Simulation summary

## Ti2BTe (space group R-3m)
PET-OMat-S (machine-learned potential) results
remark: without LO-TO splitting
highest zone-center phonon: 540 cm⁻¹

## Ta2Ru3Al (space group P4/mmm)
SevenNet-l3i5 (machine-learned potential) results
remark: without LO-TO splitting
highest zone-center phonon: 371 cm⁻¹

## GaAl2BN4 (space group I-4), under 2 GPa
DFT-r2SCAN results
remark: without LO-TO splitting
highest zone-center phonon: 818 cm⁻¹

## Sc2AlN3 (space group C2/c)
DFT-r2SCAN results
remark: without LO-TO splitting
highest zone-center phonon: 699 cm⁻¹

## SrAl2S4 (space group I422)
PBEsol+D3(BJ) results
remark: without LO-TO splitting
highest zone-center phonon: 522 cm⁻¹

## Hf2ZrN (space group Cmmm), ε_[010] = +2.4%, uniaxial
MACE-MPA-0 (machine-learned potential) results
remark: without LO-TO splitting
highest zone-center phonon: 393 cm⁻¹

## hexagonal ZrO (space group P-62m), -0.8% uniaxial strain along [1-100]
PET-MAD-S 1.6 (machine-learned potential) results
remark: without LO-TO splitting
highest zone-center phonon: 558 cm⁻¹

## Ru2Ni (space group P-62m)
MACE-MPA-0 (machine-learned potential) results
remark: without LO-TO splitting
highest zone-center phonon: 204 cm⁻¹

## PbZn4Te2Se3 (space group Cm)
DFT-r2SCAN results
remark: without LO-TO splitting
highest zone-center phonon: 218 cm⁻¹

## CdZn3S2Te2 (space group R3m)
PET-OMAD-S+D3(BJ) (machine-learned potential) results
remark: without LO-TO splitting
highest zone-center phonon: 336 cm⁻¹

## MoNi (space group Pmma), same cell size and shape as MoIr
DFT-PBEsol results
remark: without LO-TO splitting
highest zone-center phonon: 179 cm⁻¹

## LaRhAs (space group I4_1md), -0.75% (001) biaxial strain
PET-OMat-S (machine-learned potential) results
remark: without LO-TO splitting
highest zone-center phonon: 229 cm⁻¹

## In4AsPSb2 (space group Cm), +3.6% [010]/[100] shear strain
PET-OMat-S (machine-learned potential) results
remark: without LO-TO splitting
highest zone-center phonon: 280 cm⁻¹

## Li3Bi (space group P63/mmc)
DFT-PBEsol results
remark: without LO-TO splitting
highest zone-center phonon: 405 cm⁻¹

## SiSSe (space group C2/m), under 4 GPa
DFT (LDA) results
remark: doubtful: it relaxed to a cell whose proportions differ from the given one's by over 8%; without LO-TO splitting
highest zone-center phonon: 583 cm⁻¹

## GaAl2Sb3 (space group I-4m2)
DFT-r2SCAN results
remark: without LO-TO splitting
highest zone-center phonon: 340 cm⁻¹

## Hf2RuAu (space group Fm-3m), same cell size and shape as Hf2RuCu
DFT-r2SCAN results
remark: without LO-TO splitting
highest zone-center phonon: 161 cm⁻¹

## Sc2ZnSiO6 (space group R3)
r²SCAN+D3(BJ) results
remark: without LO-TO splitting
highest zone-center phonon: 727 cm⁻¹

## Na2Pd3Se4 (space group Fmmm)
DFT-HSE06 results
remark: without LO-TO splitting
highest zone-center phonon: 264 cm⁻¹

## InAl5As3Sb3 (space group P3m1), -1.5% (11-20) biaxial strain, out-of-plane dimension fixed
PET-OMAD-S (machine-learned potential) results
remark: without LO-TO splitting
highest zone-center phonon: 367 cm⁻¹

## MnNiO2 (space group Cmmm), under 8 GPa
SevenNet-0 (machine-learned potential) results
remark: without LO-TO splitting
highest zone-center phonon: 431 cm⁻¹

## InBi (space group P4/nmm), +2.4% (001) biaxial strain
DFT (LDA) results
remark: without LO-TO splitting
highest zone-center phonon: 112 cm⁻¹

## YPt4CuGa2 (space group P4/mmm)
DFT-PBEsol results
remark: without LO-TO splitting
highest zone-center phonon: 237 cm⁻¹

## AgAlIn2 (space group Amm2)
DFT-PBEsol results
remark: without LO-TO splitting
highest zone-center phonon: 267 cm⁻¹

## Hf2MnVPt4 (space group Cmmm), same cell size and shape as Mo2MnVPt4
DFT-PBEsol results
remark: without LO-TO splitting
highest zone-center phonon: 292 cm⁻¹

## Cd2Ni3Si (space group R-3m), same cell size and shape as Mg2Ni3Si
DFT-PBEsol results
remark: without LO-TO splitting
highest zone-center phonon: 427 cm⁻¹

## LiLuTe2 (space group P3m1)
PET-OMat-S (machine-learned potential) results
remark: without LO-TO splitting
highest zone-center phonon: 310 cm⁻¹

## Cd2Zn5S5Te2 (space group R3m)
DFT-PBEsol results
remark: without LO-TO splitting
highest zone-center phonon: 328 cm⁻¹

## CsRbAu2O4 (space group Amm2)
SevenNet-0 (machine-learned potential) results
remark: without LO-TO splitting
highest zone-center phonon: 549 cm⁻¹

## Pb4P2IBr (space group P2/m)
PBEsol+SOC results
remark: without LO-TO splitting
highest zone-center phonon: 235 cm⁻¹

## CdHg3Se2STe (space group Cm)
DFT-r2SCAN results
remark: without LO-TO splitting
highest zone-center phonon: 244 cm⁻¹

## Y2ScInN4 (space group P4/mmm), +3% (001) biaxial strain
MACE-MPA-0 (machine-learned potential) results
remark: without LO-TO splitting
highest zone-center phonon: 485 cm⁻¹